Simulation summary

Task: estimate the r2SCAN result for SiO2 (space group P3121) (α-quartz structure, in uniaxial strain normal to (0001), lateral lattice held) (remark: not checked against measurements; another distortion may set in much earlier).
Answer: theoretical strength as a fraction of the constrained modulus 0.584